Calculated properties

Compound; Symmetry; Method; Result
monoclinic La3Ag2Al4; #12; DFT (r2SCAN); "ħω_p 2.41 eV; root-mean-square Fermi velocity 3.03 ×10⁵ m/s; product of resistivity and mean free path 27.4 ×10⁻¹⁶ Ω m²; ħω_p,min 2.20 eV; Drude plasma energy (maximum over directions) 2.54 eV; ρλ along the most favorable axis 24.1 ×10⁻¹⁶ Ω m²"
Sr2CoReO6; R-3; r2SCAN+U; "ħω_p 0.36 eV; root-mean-square Fermi velocity 0.99 ×10⁵ m/s; product of resistivity and mean free path 403 ×10⁻¹⁶ Ω m²; ħω_p,min 0.35 eV; Drude plasma energy (maximum over directions) 0.36 eV; ρλ along the most favorable axis 390 ×10⁻¹⁶ Ω m²"
orthorhombic TiCoP; #62; DFT (r2SCAN); "ħω_p 1.06 eV; root-mean-square Fermi velocity 1.85 ×10⁵ m/s; product of resistivity and mean free path 92.0 ×10⁻¹⁶ Ω m²; ħω_p,min 0.95 eV; Drude plasma energy (maximum over directions) 1.15 eV; ρλ along the most favorable axis 76.7 ×10⁻¹⁶ Ω m²"
tetragonal Sc5Ru4Cd; #123; DFT (r2SCAN); "ħω_p 5.39 eV; root-mean-square Fermi velocity 5.85 ×10⁵ m/s; product of resistivity and mean free path 10.5 ×10⁻¹⁶ Ω m²; ħω_p,min 4.99 eV; Drude plasma energy (maximum over directions) 5.58 eV; ρλ along the most favorable axis 9.86 ×10⁻¹⁶ Ω m²"
Ni3PdN; Cmmm; DFT (r2SCAN); "ħω_p 2.66 eV; root-mean-square Fermi velocity 1.73 ×10⁵ m/s; product of resistivity and mean free path 13.6 ×10⁻¹⁶ Ω m²; ħω_p,min 2.36 eV; Drude plasma energy (maximum over directions) 3.11 eV; ρλ along the most favorable axis 10.5 ×10⁻¹⁶ Ω m²"
Rh2PdAl8; P-1; DFT (r2SCAN); "ħω_p 4.85 eV; root-mean-square Fermi velocity 6.59 ×10⁵ m/s; product of resistivity and mean free path 14.5 ×10⁻¹⁶ Ω m²; ħω_p,min 3.76 eV; Drude plasma energy (maximum over directions) 5.38 eV; ρλ along the most favorable axis 11.5 ×10⁻¹⁶ Ω m²"
Sc5IrPd4; P4/mmm; DFT (r2SCAN); "ħω_p 5.31 eV; root-mean-square Fermi velocity 5.85 ×10⁵ m/s; product of resistivity and mean free path 10.7 ×10⁻¹⁶ Ω m²; ħω_p,min 4.61 eV; Drude plasma energy (maximum over directions) 5.63 eV; ρλ along the most favorable axis 9.60 ×10⁻¹⁶ Ω m²"
RhAuSb6; C2/m; r2SCAN+rVV10; "ħω_p 3.05 eV; root-mean-square Fermi velocity 4.41 ×10⁵ m/s; product of resistivity and mean free path 25.4 ×10⁻¹⁶ Ω m²; ħω_p,min 2.79 eV; Drude plasma energy (maximum over directions) 3.38 eV; ρλ along the most favorable axis 22.0 ×10⁻¹⁶ Ω m²"
hexagonal YGa2; #191; DFT (r2SCAN); "ħω_p 4.78 eV; root-mean-square Fermi velocity 7.03 ×10⁵ m/s; product of resistivity and mean free path 15.7 ×10⁻¹⁶ Ω m²; ħω_p,min 4.18 eV; Drude plasma energy (maximum over directions) 5.05 eV; ρλ along the most favorable axis 14.5 ×10⁻¹⁶ Ω m²"
Cu3Ir4O12; Im-3; r2SCAN+U; "ħω_p 2.01 eV; root-mean-square Fermi velocity 1.91 ×10⁵ m/s; product of resistivity and mean free path 29.5 ×10⁻¹⁶ Ω m²; spin polarisation of the current -64 %"
Au4GaSn2Sb; P2/m; DFT (r2SCAN); "ħω_p 8.48 eV; root-mean-square Fermi velocity 11.8 ×10⁵ m/s; product of resistivity and mean free path 8.57 ×10⁻¹⁶ Ω m²; ħω_p,min 7.99 eV; Drude plasma energy (maximum over directions) 8.80 eV; ρλ along the most favorable axis 7.82 ×10⁻¹⁶ Ω m²"
trigonal CdPtSbO6; #163; DFT (r2SCAN); "ħω_p 1.24 eV; root-mean-square Fermi velocity 1.39 ×10⁵ m/s; product of resistivity and mean free path 47.1 ×10⁻¹⁶ Ω m²; ħω_p,min 1.19 eV; Drude plasma energy (maximum over directions) 1.33 eV; ρλ along the most favorable axis 39.8 ×10⁻¹⁶ Ω m²"
tetragonal VGa; #123; DFT (r2SCAN); "ħω_p 4.46 eV; root-mean-square Fermi velocity 4.65 ×10⁵ m/s; product of resistivity and mean free path 12.4 ×10⁻¹⁶ Ω m²; ħω_p,min 4.12 eV; Drude plasma energy (maximum over directions) 5.08 eV; ρλ along the most favorable axis 9.67 ×10⁻¹⁶ Ω m²"
cubic Nb6CrGa; #200; DFT (r2SCAN); "ħω_p 3.21 eV; root-mean-square Fermi velocity 3.34 ×10⁵ m/s; product of resistivity and mean free path 18.0 ×10⁻¹⁶ Ω m²; spin polarisation of the current 20 %"
Au2InBi2; P63/mmc; r2SCAN+rVV10; "ħω_p 5.22 eV; root-mean-square Fermi velocity 8.68 ×10⁵ m/s; product of resistivity and mean free path 17.2 ×10⁻¹⁶ Ω m²; ħω_p,min 4.77 eV; Drude plasma energy (maximum over directions) 6.02 eV; ρλ along the most favorable axis 13.1 ×10⁻¹⁶ Ω m²"
Sc2PtSb; Amm2; DFT (r2SCAN); "ħω_p 3.21 eV; root-mean-square Fermi velocity 4.76 ×10⁵ m/s; product of resistivity and mean free path 24.1 ×10⁻¹⁶ Ω m²; ħω_p,min 2.13 eV; Drude plasma energy (maximum over directions) 4.36 eV; ρλ along the most favorable axis 14.0 ×10⁻¹⁶ Ω m²"
La2SnTe; C2/c; r2SCAN+rVV10; "ħω_p 1.33 eV; root-mean-square Fermi velocity 3.67 ×10⁵ m/s; product of resistivity and mean free path 109 ×10⁻¹⁶ Ω m²; ħω_p,min 1.21 eV; Drude plasma energy (maximum over directions) 1.45 eV; ρλ along the most favorable axis 88.7 ×10⁻¹⁶ Ω m²"
orthorhombic Ba2SnGeTe5; #36; r2SCAN+rVV10; "ħω_p 1.21 eV; root-mean-square Fermi velocity 3.27 ×10⁵ m/s; product of resistivity and mean free path 118 ×10⁻¹⁶ Ω m²; ħω_p,min 0.95 eV; Drude plasma energy (maximum over directions) 1.56 eV; ρλ along the most favorable axis 77.2 ×10⁻¹⁶ Ω m²"
rhombohedral Y8As4PS3; #166; DFT (r2SCAN); "ħω_p 4.61 eV; root-mean-square Fermi velocity 8.58 ×10⁵ m/s; product of resistivity and mean free path 20.2 ×10⁻¹⁶ Ω m²; ħω_p,min 4.59 eV; Drude plasma energy (maximum over directions) 4.66 eV; ρλ along the most favorable axis 20.1 ×10⁻¹⁶ Ω m²"
orthorhombic YZn2Sn2; #63; DFT (r2SCAN); "ħω_p 4.77 eV; root-mean-square Fermi velocity 8.55 ×10⁵ m/s; product of resistivity and mean free path 19.9 ×10⁻¹⁶ Ω m²; ħω_p,min 3.20 eV; Drude plasma energy (maximum over directions) 5.52 eV; ρλ along the most favorable axis 14.9 ×10⁻¹⁶ Ω m²"
tetragonal Hf3NbZn2; #123; DFT (r2SCAN); "ħω_p 4.38 eV; root-mean-square Fermi velocity 3.84 ×10⁵ m/s; product of resistivity and mean free path 10.7 ×10⁻¹⁶ Ω m²; ħω_p,min 2.20 eV; Drude plasma energy (maximum over directions) 5.14 eV; ρλ along the most favorable axis 7.98 ×10⁻¹⁶ Ω m²"
orthorhombic Au2ZnAl2; #59; DFT (r2SCAN); "ħω_p 7.00 eV; root-mean-square Fermi velocity 11.7 ×10⁵ m/s; product of resistivity and mean free path 12.1 ×10⁻¹⁶ Ω m²; ħω_p,min 5.73 eV; Drude plasma energy (maximum over directions) 7.59 eV; ρλ along the most favorable axis 10.4 ×10⁻¹⁶ Ω m²"
tetragonal Y2Ni2Ag; #127; DFT (r2SCAN); "ħω_p 3.41 eV; root-mean-square Fermi velocity 3.44 ×10⁵ m/s; product of resistivity and mean free path 16.0 ×10⁻¹⁶ Ω m²; ħω_p,min 3.36 eV; Drude plasma energy (maximum over directions) 3.51 eV; ρλ along the most favorable axis 14.9 ×10⁻¹⁶ Ω m²"
tetragonal Cu12GaGe3; #123; DFT (r2SCAN); "ħω_p 7.38 eV; root-mean-square Fermi velocity 9.46 ×10⁵ m/s; product of resistivity and mean free path 8.83 ×10⁻¹⁶ Ω m²; ħω_p,min 6.47 eV; Drude plasma energy (maximum over directions) 7.80 eV; ρλ along the most favorable axis 7.96 ×10⁻¹⁶ Ω m²"